With rev-vdW-DF2, we obtain for Rh(CH3)F5* → RhF5* + CH3* on Rh(111) (remark: this method missed its lab check; a much lower path may exist) an activation energy (Ea) relative to the adsorbed reactant state of 1.35 eV. Calculations on bond scission in cyclo[C(CH(CH3)2)CH2CH2CH(CH3)CHCH]* that forms cyclo[C(CH(CH3)2)CH2CH2C(CH3)CHCH]* and an adatom of H on Ru(10-15) with rev-vdW-DF2 (remark: this method missed its lab check) yield an activation energy (Ea) relative to the adsorbed reactant state of 0.26 eV. Calculations on the reaction Al(N(CH3)2)(CH3)2* → Al(N(CH3)2)(CH3)* + CH3* on Mo(321) with rev-vdW-DF2 (remark: this method missed its lab check) yield an activation energy (Ea) relative to the adsorbed reactant state of 0.06 eV and a saddle-point energy with respect to the gaseous reactant of -2.96 eV. With rev-vdW-DF2, we obtain for the reaction Si(CH3)(N(C(CH3)(NCH3))(CH3))* → Me-amd* + SiCH3* on Ir(111) (Me-amd: N,N'-dimethylacetamidinate) (remark: this method missed its lab check) an activation energy (Ea) relative to the adsorbed reactant state of 0.21 eV.